{"compound": "low-density non-crystalline InGaZnO4 (mass density 5.24 g/cm³)", "system": "O atom (bonded to 2 In and 2 Zn at 1.95 to 2.24 Å), defect-free, quenched sample 6", "method": "r2SCAN meta-GGA", "remark": "such values missed their lab check; a learned potential made the glass", "¹⁷O C_Q [MHz]": 1.74, "asymmetry ηQ of the quadrupole coupling tensor": 0.33}